DFT results

Task: estimate the HSE06-D3//r2SCAN+rVV10 result for HNMe2 adsorbed on bare β-Ga2O3(010) (coverage 0.73 per nm², intact) (remark: the surface is metastable, as it has a lower form).
Answer: E_ads (negative for stable adsorption) -2.24 eV

Q: What does RPBE//rev-vdW-DF2 give for SiCl2OH* → SiClOH* + Cl* on the Si-terminated tetragonal WSi2(112) surface (remark: not checked against measurements)?
A: The surface reaction energy ΔE, each adsorbate in its own cell is -0.46 eV.

Q: What does ωB97X-D3(BJ) give for gaseous YF3⁺ (doublet, cation of: yttrium trifluoride)?
A: The Y partial atomic charge (Hirshfeld) is 1.45 e, the lowest net atomic charge on F from Hirshfeld population analysis is -0.28 e, the highest net charge on an individual fluorine atom from Hirshfeld population analysis is -0.08 e, the integrated spin density on the Y atom (Hirshfeld partitioning) is -0.02, the lowest Hirshfeld atomic spin density among the F atoms is 0.00 and the maximum Hirshfeld atomic spin population for F is 0.51.

Task: estimate the transition-state theory on optB88-vdW//r2SCAN+rVV10 result for the reaction Mo(CO)6 → Mo(CO)5* + CO* at a full inhibitor layer of trimethoxy(phenyl)silane (bound by SiPh(OMe)3 → SiC9H13O3* + ½ H2; 1.3 per nm²) on bare molybdenum(110) (1.54 nm² cell, gas at 10 Pa) (remark: not checked against measurements; from a constrained structure, not a true saddle; with estimated vibrations).
Answer: log₁₀ of the net reaction rate per surface site (s⁻¹) at 150 °C, side reactions ignored 4.2, log₁₀ of the net reaction rate per surface site (s⁻¹) at 250 °C, side reactions ignored 4.2 and log₁₀ of the net reaction rate per surface site (s⁻¹) at 350 °C, side reactions ignored 4.1

Task: estimate the DD-PBE0 on HSE06 geometries result for a vacancy of N next to interstitial H in wurtzite AlN (P63mc) (charge -1, spin 1/2, about C1 symmetry, nucleus: Al with 1 H at 1.65 Å and 3 N at 1.94 to 1.96 Å, 3.08 Å from the atom with the most spin, mean of 2 alike).
Answer: ²⁷Al quadrupolar coupling constant 8.79 MHz and Voronoi spin population of the atom 0.118 electrons

Q: What does ωB97M-V//r2SCAN+rVV10 give for the reaction O-H* + HfCl4 → O-HfCl3* + HCl at a full inhibitor layer of butylphosphonic acid (bound by BuPO3H2 + OH* → PC4H10O3* + H2O; 4.7 per nm²), less one molecule per cell, on a-Ta2O5 (4.7 OH/nm²) (1.27 nm² cell) (remark: not checked against measurements; an unconfirmed saddle; one patch of a glass that a learned potential made; the reference layer relaxed to a lower form; the slab has a lower form)?
A: The ΔE‡ relative to the separated reactants is 0.48 eV, the activation barrier from the adsorbed state is 2.38 eV and the transition-state energy difference between the inhibited and uninhibited surfaces (inhibited − uninhibited, each at its best site) is 1.85 eV.

Q: What does rev-vdW-DF2//r2SCAN+rVV10 give for the reaction 1/2 F2(g) → F(surface) on F adsorbed on clean Si(100)-p(2×2) with tilted dimers, 6.8 atoms/nm² (1.18 nm² cell) (remark: r2SCAN+rVV10 missed its lab check on metals)?
A: The avg. reaction energy, zero to current coverage is -4.59 eV and the average reaction energy from 5.1 per nm² to this coverage is -4.60 eV.

Task: estimate the r2SCAN on HSE06 geometries result for the Al_Hf–F_O complex in monoclinic hafnia (P2_1/c) (charge +1, spin 1/2, on the O site with 3 Hf at a mean 2.08 Å, about C1 symmetry, nucleus: O with 1 Al at 1.94 Å and 3 Hf at 2.23 to 2.67 Å, 2.4 Å from the atom with the most spin) (remark: a lower, rearranged state exists).
Answer: ¹⁷O quadrupolar coupling constant CQ -3.18 MHz and Voronoi spin population of the atom 0.191 electrons

Q: What does ωB97M(2)//PBE0-D3(BJ) give for the gas-phase reaction SnF4(NH3) → SnF4 + NH3 (remark: not checked against measurements)?
A: The bond dissociation energy at 298 K (as an enthalpy) is 114.1 kJ/mol.

Q: What does rev-vdW-DF2 give for Sc(cyclo[CCHCHCHCH])Cp2 adsorbed on Sc/Si-terminated ScSi(010) (axes c < a < b)?
A: The net atoms-in-molecules (AIM) charge of the adsorbate is -1.34 e, the work function shift on adsorption at 1 adsorbate per 1.6 nm² is 0.08 eV and the upper end of the adsorbate's harmonic vibrational spectrum is 3172 cm^-1.

Q: What does CCSD(T)//ωB97X-D3(BJ) give for the gas-phase dissociation InMe2(O2CH) → InMe2 + O2CH (remark: not checked against measurements)?
A: The bond dissociation energy at 0 K is 4.86 eV.

Task: estimate the PBE0-D3(BJ) result for the gas-phase reaction AlEt3 → AlHEt2 + C2H4 (remark: not checked against measurements).
Answer: reaction enthalpy at 298 K 134.1 kJ/mol and reaction entropy at 298 K and 1 bar 158 J/(mol K)

Task: estimate the PBEsol on HSE06 geometries result for Ti_i in gallium(III) nitride (charge +3, spin 1/2, about Cs symmetry, nucleus: Ga with 4 N at 1.93 to 2.10 Å, 6.31 Å from the atom with the most spin) (remark: rough, as it's sensitive to the k-mesh; the isotropic part lacks core polarization).
Answer: gallium-69 contact hyperfine constant 6.27 MHz and dipolar hyperfine coupling T(⁶⁹Ga) (A∥ = A_iso + 2T) 0.56 MHz

Task: estimate the ωB97M-V//PBE0-D3(BJ) result for the gas-phase reaction AsFCl2 → AsCl2 + F.
Answer: bond dissociation energy at 298 K (as an enthalpy) 438.6 kJ/mol, Gibbs free energy of reaction at 298 K and 1 bar 398 kJ/mol, Gibbs free energy of reaction at 500 K and 1 bar 371 kJ/mol and Gibbs free energy of reaction at 700 K and 1 bar 343 kJ/mol

Q: What does HSE06 give for the N_O–Vac_O complex in monoclinic zirconium dioxide (P2_1/c) (charge 0, spin 1/2, on the O site with 4 Zr at a mean 2.21 Å and the O site with 3 Zr at a mean 2.09 Å, about C1 symmetry, nucleus: Zr with 5 O at 2.06 to 2.29 Å and 1 N at 2.09 Å, 3.48 Å from the atom with the most spin) (remark: hardly checked against measurements for such a metal; much of the isotropic part may be the PAW potential's error; the isotropic part is numerically unsure by about 3 MHz; the orbital term is left out, and may be large; the isotropic part lacks core polarization)?
A: The isotropic ⁹¹Zr HFCC is -12.7 MHz.

Task: estimate the scalar-relativistic LDA result for an isolated system of one neutral lithium atom and one neutral molybdenum atom (lowest electronic state found, relative to the separate atoms) (remark: not checked against measurements).
Answer: interaction energy at a separation of 2.4 Å -1.208 eV